Relaxed structures from a DFT study of interstitial B at the Lomer edge dislocation in C (Fd-3m)

They can include metastable forms and reference structures, such as a clean host or a free molecule. Learned potentials proposed many of the starting structures, and made any amorphous part.

The defect in the dipole's cell (BC560, net moment 1 μB), relaxed in r2SCAN:
561
Lattice="12.608 -12.6352 -1.2587 12.6073 12.6352 1.2585 0 0 10.0687" pbc="T T T"
C 12.615 -11.272 0.003
C 13.984 -10.378 0.001
C 11.475 -10.336 0.003
C 12.907 -7.667 -0.001
C 15.446 -7.684 0.001
C 7.974 -7.575 -0.004
C 10.432 -7.637 -0.002
C 11.683 -6.762 -0.002
C 14.187 -6.769 -0.002
C 16.751 -6.776 0.001
C 9.22 -6.746 -0.003
C 5.484 -4.234 -0.002
C 7.961 -4.234 -0.002
C 10.392 -4.135 -0.003
C 12.855 -4.07 -0.004
C 15.404 -4.026 -0.007
C 18.046 -3.956 -0.014
C 20.716 -4.023 0.05
C 6.722 -3.435 -0.002
C 4.315 -3.306 0
C 9.129 -3.306 -0.002
C 11.546 -3.19 -0.004
C 14.044 -3.142 -0.006
C 16.629 -3.059 -0.016
C 22.084 -3.103 0.024
C 5.923 -0.848 -0.001
C 7.519 -0.848 -0.001
C 0.997 -0.471 0.003
C 3.503 -0.544 0.001
C 9.938 -0.544 -0.002
C 12.441 -0.467 -0.004
C 14.953 -0.408 -0.007
C 23.693 -0.423 0.009
C 17.493 -0.258 -0.013
C 21.13 -0.304 0.023
C 19.488 -3.059 0.08
C 16.56 -2.174 1.246
C 15.11 -1.297 1.25
C 17.716 -1.167 1.229
C 18.235 1.669 1.247
C 19.327 2.613 1.249
C 12.475 -12.16 1.262
C 14.067 -9.483 1.259
C 11.561 -9.444 1.259
C 12.867 -8.563 1.258
C 15.413 -8.597 1.259
C 10.397 -8.508 1.257
C 6.723 -5.904 1.256
C 9.22 -5.899 1.256
C 11.682 -5.878 1.256
C 14.187 -5.86 1.255
C 16.756 -5.843 1.255
C 19.343 -5.846 1.265
C 5.471 -5.069 1.257
C 7.974 -5.07 1.256
C 10.431 -5.006 1.256
C 12.902 -4.967 1.255
C 15.443 -4.939 1.253
C 18.046 -4.889 1.255
C 6.722 -2.626 1.257
C 4.38 -2.439 1.258
C 9.063 -2.44 1.256
C 11.456 -2.297 1.255
C 13.959 -2.249 1.253
C 22.124 -2.19 1.277
C 19.411 -2.096 1.285
C 5.637 -1.675 1.258
C 7.805 -1.676 1.257
C 3.321 -1.433 1.26
C 10.121 -1.433 1.256
C 12.588 -1.356 1.254
C 23.548 -1.309 1.269
C 20.935 -1.193 1.279
C 5.171 1.192 1.259
C 8.271 1.191 1.258
C 2.539 1.313 1.26
C 10.9 1.314 1.257
C 13.429 1.369 1.254
C 22.75 1.435 1.264
C 15.895 1.451 1.252
C 20.412 1.658 1.251
C 6.721 2.078 1.26
C 3.978 2.189 1.26
C 9.464 2.187 1.259
C 12.063 2.258 1.257
C 14.567 2.309 1.254
C 16.974 2.44 1.25
C 21.675 2.428 1.255
C 5.429 4.911 1.261
C 8.021 4.907 1.263
C 10.61 4.944 1.263
C 13.144 4.97 1.258
C 15.615 5.004 1.255
C 18.076 5.063 1.254
C 9.312 5.846 1.268
C 6.727 5.853 1.262
C 11.869 5.863 1.262
C 14.368 5.877 1.258
C 16.83 5.892 1.256
C 19.329 5.896 1.255
C 15.662 8.501 1.259
C 10.681 8.591 1.274
C 13.206 8.562 1.263
C 14.508 9.444 1.261
C 12.02 9.484 1.266
C 12.612 -11.272 2.519
C 13.983 -10.378 2.518
C 11.472 -10.337 2.519
C 12.907 -7.666 2.516
C 15.447 -7.683 2.516
C 7.974 -7.575 2.514
C 10.432 -7.638 2.515
C 11.683 -6.762 2.515
C 14.188 -6.768 2.515
C 16.755 -6.772 2.516
C 9.22 -6.746 2.514
C 5.483 -4.233 2.516
C 7.961 -4.234 2.515
C 10.393 -4.135 2.514
C 12.858 -4.07 2.513
C 15.406 -4.028 2.51
C 18.023 -3.959 2.514
C 20.667 -3.979 2.537
C 6.722 -3.435 2.516
C 4.314 -3.305 2.517
C 9.131 -3.306 2.515
C 11.55 -3.191 2.513
C 14.053 -3.145 2.511
C 16.641 -3.079 2.507
C 22.036 -3.093 2.532
C 19.35 -2.994 2.532
C 5.923 -0.848 2.517
C 7.519 -0.848 2.516
C 0.991 -0.471 2.521
C 3.501 -0.544 2.518
C 9.94 -0.544 2.515
C 12.448 -0.469 2.512
C 14.977 -0.416 2.508
C 23.677 -0.423 2.524
C 17.584 -0.305 2.497
C 21.074 -0.312 2.527
C 5.002 0.314 2.518
C 8.439 0.313 2.516
C 2.398 0.428 2.519
C 11.042 0.429 2.514
C 13.57 0.481 2.511
C 22.57 0.547 2.523
C 16.077 0.56 2.505
C 18.519 0.843 2.506
C 20.129 0.836 2.513
C 6.722 3.003 2.519
C 4.044 3.094 2.518
C 9.399 3.091 2.519
C 11.981 3.153 2.516
C 14.483 3.199 2.512
C 16.912 3.305 2.51
C 21.74 3.296 2.514
C 19.328 3.425 2.51
C 5.411 3.978 2.519
C 8.035 3.974 2.521
C 10.64 4.033 2.52
C 13.181 4.075 2.516
C 15.649 4.135 2.512
C 18.088 4.227 2.511
C 20.568 4.224 2.512
C 16.832 6.739 2.515
C 9.321 6.766 2.536
C 11.875 6.768 2.524
C 14.372 6.759 2.518
C 15.623 7.631 2.517
C 8.058 7.704 2.545
C 10.63 7.681 2.53
C 13.156 7.666 2.521
C 14.596 10.338 2.52
C 12.097 10.381 2.525
C 13.462 11.276 2.521
C 12.473 -12.16 3.778
C 14.067 -9.483 3.776
C 11.56 -9.446 3.776
C 12.866 -8.564 3.775
C 15.413 -8.597 3.775
C 10.396 -8.509 3.775
C 6.722 -5.904 3.773
C 9.22 -5.899 3.773
C 11.681 -5.878 3.773
C 14.186 -5.86 3.772
C 16.752 -5.844 3.775
C 19.333 -5.838 3.783
C 5.471 -5.069 3.774
C 7.974 -5.07 3.773
C 10.431 -5.006 3.773
C 12.901 -4.967 3.771
C 15.44 -4.94 3.771
C 18.035 -4.891 3.778
C 6.721 -2.626 3.774
C 4.379 -2.439 3.775
C 9.063 -2.44 3.773
C 11.458 -2.297 3.771
C 13.964 -2.249 3.768
C 16.566 -2.176 3.763
C 22.096 -2.185 3.786
C 19.342 -2.071 3.772
C 5.637 -1.675 3.775
C 7.805 -1.676 3.774
C 3.319 -1.433 3.777
C 10.122 -1.433 3.773
C 12.591 -1.357 3.77
C 15.119 -1.301 3.765
C 23.534 -1.309 3.782
C 17.746 -1.176 3.756
C 20.904 -1.188 3.783
C 5.17 1.192 3.776
C 8.271 1.191 3.776
C 2.538 1.313 3.777
C 10.901 1.313 3.773
C 13.431 1.369 3.769
C 15.901 1.447 3.761
C 22.744 1.434 3.778
C 18.236 1.674 3.765
C 20.411 1.666 3.772
C 6.721 2.078 3.777
C 3.978 2.189 3.777
C 9.464 2.187 3.776
C 12.063 2.258 3.773
C 14.569 2.308 3.766
C 16.975 2.441 3.766
C 21.674 2.431 3.774
C 19.326 2.618 3.769
C 5.429 4.912 3.778
C 8.02 4.907 3.781
C 10.61 4.944 3.782
C 13.143 4.971 3.775
C 15.616 5.005 3.771
C 18.077 5.063 3.771
C 9.311 5.847 3.787
C 6.725 5.853 3.782
C 11.868 5.863 3.78
C 14.368 5.877 3.774
C 16.83 5.892 3.772
C 19.329 5.896 3.772
C 15.659 8.501 3.776
C 10.659 8.597 3.787
C 13.197 8.564 3.78
C 14.503 9.444 3.778
C 12.004 9.486 3.783
C 12.612 -11.273 5.036
C 13.983 -10.378 5.035
C 11.471 -10.338 5.036
C 12.906 -7.667 5.032
C 15.445 -7.684 5.033
C 7.973 -7.575 5.031
C 10.432 -7.638 5.033
C 11.682 -6.762 5.032
C 14.186 -6.77 5.031
C 16.749 -6.775 5.034
C 9.22 -6.746 5.032
C 5.483 -4.233 5.032
C 7.96 -4.234 5.032
C 10.392 -4.135 5.031
C 12.855 -4.07 5.029
C 15.4 -4.028 5.027
C 18.011 -3.954 5.037
C 20.653 -3.961 5.049
C 6.721 -3.435 5.032
C 4.313 -3.305 5.033
C 9.13 -3.306 5.031
C 11.548 -3.191 5.03
C 14.049 -3.145 5.026
C 16.631 -3.078 5.025
C 22.026 -3.088 5.044
C 19.329 -2.971 5.029
C 5.922 -0.848 5.034
C 7.519 -0.848 5.033
C 0.99 -0.471 5.037
C 3.5 -0.544 5.035
C 9.939 -0.544 5.031
C 12.446 -0.468 5.028
C 14.971 -0.412 5.02
C 23.673 -0.424 5.038
C 17.558 -0.287 5.005
C 21.071 -0.307 5.037
C 5.002 0.314 5.035
C 8.438 0.313 5.033
C 2.397 0.428 5.035
C 11.04 0.429 5.031
C 13.568 0.482 5.025
C 22.565 0.546 5.036
C 16.069 0.567 5.011
C 18.511 0.849 5.024
C 20.124 0.837 5.032
C 6.721 3.004 5.037
C 4.043 3.094 5.035
C 9.399 3.092 5.036
C 11.98 3.153 5.033
C 14.48 3.202 5.025
C 16.91 3.309 5.025
C 21.738 3.295 5.034
C 19.328 3.426 5.03
C 5.41 3.979 5.037
C 8.034 3.975 5.038
C 10.639 4.034 5.037
C 13.18 4.076 5.03
C 15.647 4.137 5.027
C 18.087 4.228 5.029
C 20.568 4.224 5.031
C 16.831 6.739 5.032
C 9.308 6.781 5.046
C 11.869 6.771 5.039
C 14.37 6.759 5.034
C 15.621 7.631 5.033
C 10.618 7.687 5.043
C 13.152 7.667 5.037
C 14.592 10.338 5.036
C 12.086 10.382 5.04
C 13.457 11.276 5.037
C 8.028 7.734 5.051
C 12.476 -12.161 6.295
C 14.067 -9.483 6.293
C 11.56 -9.446 6.293
C 12.866 -8.564 6.292
C 15.413 -8.597 6.293
C 10.396 -8.509 6.292
C 6.722 -5.904 6.29
C 9.219 -5.899 6.29
C 11.68 -5.879 6.289
C 14.182 -5.861 6.288
C 16.746 -5.847 6.29
C 19.331 -5.832 6.304
C 5.47 -5.069 6.291
C 7.973 -5.07 6.29
C 10.429 -5.006 6.29
C 12.897 -4.968 6.288
C 15.431 -4.942 6.287
C 18.017 -4.892 6.298
C 6.721 -2.626 6.291
C 4.379 -2.439 6.292
C 9.062 -2.44 6.29
C 11.453 -2.297 6.288
C 13.951 -2.247 6.283
C 16.541 -2.169 6.275
C 22.1 -2.187 6.3
C 19.345 -2.006 6.256
C 5.637 -1.675 6.292
C 7.804 -1.676 6.291
C 3.32 -1.433 6.293
C 10.119 -1.433 6.289
C 12.584 -1.356 6.286
C 15.102 -1.296 6.278
C 23.536 -1.309 6.296
C 20.901 -1.185 6.291
C 17.684 -1.132 6.255
C 5.17 1.192 6.293
C 8.27 1.192 6.293
C 2.538 1.313 6.294
C 10.899 1.314 6.29
C 13.425 1.372 6.284
C 22.743 1.43 6.295
C 15.879 1.467 6.267
C 18.227 1.682 6.282
C 20.406 1.656 6.294
C 6.72 2.078 6.294
C 3.978 2.189 6.294
C 9.463 2.187 6.293
C 12.061 2.259 6.289
C 14.561 2.315 6.278
C 16.966 2.449 6.28
C 21.671 2.426 6.295
C 19.324 2.617 6.29
C 5.427 4.914 6.296
C 8.018 4.911 6.298
C 10.608 4.947 6.296
C 13.142 4.971 6.291
C 15.614 5.005 6.288
C 18.076 5.063 6.288
C 6.723 5.859 6.3
C 9.305 5.855 6.3
C 11.866 5.864 6.295
C 14.367 5.877 6.291
C 16.829 5.892 6.289
C 19.329 5.896 6.29
C 15.658 8.502 6.292
C 10.653 8.601 6.3
C 13.195 8.564 6.295
C 14.501 9.445 6.294
C 12 9.486 6.297
C 7.973 -7.575 7.548
C 10.432 -7.637 7.549
C 11.682 -6.762 7.549
C 14.186 -6.769 7.549
C 9.22 -6.746 7.549
C 5.483 -4.234 7.55
C 7.96 -4.234 7.549
C 10.389 -4.135 7.548
C 12.847 -4.07 7.545
C 15.38 -4.027 7.541
C 6.721 -3.435 7.55
C 9.128 -3.306 7.549
C 11.542 -3.191 7.547
C 14.033 -3.144 7.543
C 16.59 -3.078 7.541
B 19.312 -2.997 7.507
C 9.936 -0.544 7.549
C 12.437 -0.466 7.545
C 14.941 -0.401 7.533
C 17.416 -0.2 7.485
C 11.038 0.429 7.548
C 13.559 0.483 7.542
C 16.033 0.594 7.511
C 18.473 0.859 7.54
C 11.98 3.154 7.549
C 14.48 3.202 7.544
C 16.908 3.31 7.543
C 19.326 3.427 7.547
C 13.18 4.076 7.549
C 15.646 4.137 7.546
C 18.086 4.228 7.547
C 20.568 4.224 7.549
C 16.831 6.739 7.549
C 12.613 -11.273 7.553
C 13.984 -10.379 7.552
C 11.472 -10.338 7.553
C 12.907 -7.667 7.55
C 15.445 -7.683 7.551
C 16.751 -6.774 7.552
C 17.971 -3.966 7.563
C 20.7 -3.974 7.584
C 4.315 -3.306 7.55
C 22.067 -3.095 7.563
C 5.923 -0.848 7.551
C 7.518 -0.848 7.55
C 0.994 -0.471 7.553
C 3.502 -0.544 7.552
C 23.685 -0.425 7.555
C 21.091 -0.325 7.561
C 5.002 0.314 7.552
C 8.438 0.313 7.55
C 2.399 0.428 7.552
C 22.571 0.54 7.555
C 20.119 0.817 7.558
C 6.721 3.004 7.553
C 4.043 3.094 7.553
C 9.398 3.092 7.552
C 21.738 3.295 7.55
C 5.41 3.979 7.554
C 8.034 3.977 7.554
C 10.638 4.035 7.553
C 9.309 6.783 7.558
C 11.871 6.771 7.553
C 14.37 6.759 7.55
C 15.621 7.631 7.55
C 8.033 7.739 7.569
C 10.622 7.687 7.557
C 13.154 7.667 7.552
C 14.593 10.338 7.552
C 12.09 10.382 7.555
C 13.458 11.276 7.553
C 18.776 -1.548 8.511
C 17.478 -1.071 8.736
C 12.479 -12.161 8.815
C 14.067 -9.483 8.811
C 11.56 -9.445 8.81
C 12.867 -8.563 8.809
C 15.413 -8.597 8.81
C 10.397 -8.509 8.808
C 6.722 -5.904 8.807
C 9.22 -5.899 8.807
C 11.68 -5.878 8.807
C 14.184 -5.86 8.808
C 16.75 -5.848 8.815
C 19.339 -5.841 8.815
C 5.471 -5.069 8.808
C 7.973 -5.07 8.807
C 10.429 -5.006 8.807
C 12.899 -4.967 8.806
C 15.436 -4.94 8.806
C 18.029 -4.897 8.81
C 6.721 -2.626 8.809
C 4.382 -2.439 8.81
C 9.06 -2.44 8.808
C 11.446 -2.296 8.806
C 13.926 -2.244 8.801
C 16.438 -2.155 8.786
C 22.221 -2.187 8.827
C 5.638 -1.676 8.809
C 7.804 -1.676 8.809
C 3.324 -1.433 8.811
C 10.117 -1.433 8.807
C 12.574 -1.356 8.804
C 15.065 -1.299 8.797
C 23.58 -1.318 8.818
C 5.17 1.192 8.811
C 8.27 1.192 8.81
C 2.539 1.313 8.811
C 10.899 1.314 8.808
C 13.425 1.371 8.804
C 22.745 1.431 8.813
C 15.885 1.46 8.796
C 18.226 1.681 8.8
C 20.405 1.656 8.806
C 6.721 2.078 8.811
C 3.978 2.189 8.811
C 9.463 2.187 8.81
C 12.062 2.259 8.807
C 14.563 2.311 8.803
C 16.966 2.447 8.802
C 21.671 2.425 8.808
C 19.323 2.616 8.805
C 5.428 4.913 8.813
C 8.019 4.91 8.814
C 10.608 4.947 8.812
C 13.143 4.971 8.809
C 15.614 5.005 8.807
C 18.075 5.063 8.806
C 6.725 5.857 8.815
C 9.308 5.853 8.816
C 11.867 5.864 8.812
C 14.367 5.877 8.809
C 16.829 5.892 8.807
C 19.329 5.896 8.807
C 15.661 8.501 8.809
C 10.674 8.598 8.814
C 13.204 8.563 8.811
C 14.507 9.444 8.811
C 12.016 9.485 8.813
C 21.082 -1.221 8.853
C 19.814 -2.095 9.037
C 18.498 0.84 10.049
C 5.002 0.313 10.069
C 8.438 0.313 10.068
C 2.4 0.428 10.07
C 11.039 0.429 10.066
C 13.563 0.482 10.064
C 22.581 0.547 10.081
C 16.056 0.572 10.064
C 20.133 0.819 10.058
C 6.722 3.003 10.07
C 4.044 3.094 10.07
C 9.399 3.092 10.069
C 11.981 3.153 10.067
C 14.481 3.2 10.064
C 16.909 3.308 10.063
C 21.739 3.295 10.066
C 19.327 3.425 10.063
C 5.41 3.978 10.07
C 8.035 3.975 10.071
C 10.639 4.035 10.07
C 13.18 4.076 10.067
C 15.647 4.136 10.065
C 18.086 4.227 10.064
C 20.568 4.224 10.065
C 16.832 6.739 10.066
C 9.318 6.773 10.08
C 11.874 6.77 10.072
C 14.372 6.759 10.068
C 15.623 7.631 10.068
C 8.053 7.718 10.087
C 10.629 7.685 10.076
C 13.157 7.667 10.071
C 14.602 10.338 10.07
C 12.122 10.382 10.074
C 13.47 11.274 10.072
